Computed values

According to PET-OMat-S (machine-learned potential), TiAgPt2 [P-6m2] has a formation energy of -0.43 eV per atom.
According to GGA-PBEsol, MAX-phase Ti2CGa has a formation energy of -0.84 eV per atom.
According to PET-OMat-S (machine-learned potential), Al2W3ZrC2 [P3m1] has a formation energy of -0.21 eV per atom.
At the LDA level, B8P7N [P3m1] (remark: doubtful: it includes the strain energy of another functional's geometry) shows a formation energy of -0.44 eV per atom.
According to GGA-PBEsol, BaPbMo2O8 [I-4] has a formation energy of -2.26 eV per atom.
According to revPBE, Mn2B [I4/mcm] (remark: doubtful: it includes the strain energy of another functional's geometry) has a formation energy of -0.37 eV per atom. In the lab, it shows a formation enthalpy of -91.6 kJ/mol, or -0.316 eV/atom (tetragonal, 298 K).
At the WC level, HfNb2C [P6_3/mmc] (remark: doubtful: it includes the strain energy of another functional's geometry) shows a formation energy of -0.34 eV per atom.
At the GGA-PBE level, Ni3P [P6_322] shows a formation energy of -0.17 eV per atom. Experimentally, Ni3P (I-4) has a formation enthalpy of -200.2 kJ/mol (298 K, relative to white phosphorus).
According to r²SCAN, ZrTaAl2 [P4/mmm] has a formation energy of -0.36 eV per atom.
At the GGA-PBE level, TaHf3C4 [Pm-3m] shows a formation energy of -0.93 eV per atom.
According to r2SCAN+rVV10, TaVN2 [P-6m2] (remark: doubtful: it includes the strain energy of another functional's geometry) has a formation energy of -1.38 eV per atom.
According to PET-OMAD-S (machine-learned potential), SnAuY [P6_3mc] has a formation energy of -0.90 eV per atom.